Simulation summary

Crystal; Space group; Case; Theory; Work function [eV]
tetragonal europium gold silicide EuAu₂Si₂(103); I4/mmm, tetragonal; outermost layer Au, subsurface Si; r2SCAN; 4.21
cubic intermetallic TbPt₄In(111); F4̄3m, cubic; outermost layer In, subsurface Pt; r2SCAN; 4.48
hexagonal intermetallic YNi₂Al₃(101̄0); P6/mmm, hexagonal; outermost layer Ni, subsurface Y; r2SCAN; 3.36
monoclinic barium chromium nitride Ba₅CrN₅(111̄); C2/m, monoclinic; outermost layer N, subsurface 2 Ba; r²SCAN+rVV10; 2.53
π-phase Mg₃FeAl₉Si₅(101̄0); -; outermost layer Mg, subsurface Al; r2SCAN; 3.87
monoclinic chromium titanium sulfide CrTi₂S₆(401̄); C2/m, monoclinic; outermost layer S, subsurface Ti; r²SCAN+rVV10; 5.47
orthorhombic niobium germanide Nb₅Ge(010); Cmmm, orthorhombic; outermost layer Nb, subsurface Nb and Nb; r2SCAN; 4.60
cubic scandium tin oxide Sc₆Sn₂O(111); Fm3̄m, cubic; outermost layer Sc₃Sn, subsurface Sc₃Sn; r2SCAN; 3.66